Calculated properties

tetragonal Ta-Pd-Al compound Ta2Pd9Al (No. 123) was studied in r²SCAN, where its mean interband ε2 from 800 to 2500 nm equals 25.

Within r²SCAN, monoclinic Ba-Au-Ga compound Ba2Au7Ga2 (No. 12) is found to have a mean interband ε2 from 800 to 2500 nm of 31.

hexagonal Co-Ir-Pt compound Co6IrPt (No. 187) was studied in r²SCAN, where its mean interband ε2 from 800 to 2500 nm equals 37.

Within r²SCAN, Sc2Pt4InGe (Amm2) is found to have a mean interband ε2 from 800 to 2500 nm of 29.

Within r²SCAN, Ca2Au3P (Pmm2) is found to have a mean interband ε2 from 800 to 2500 nm of 13.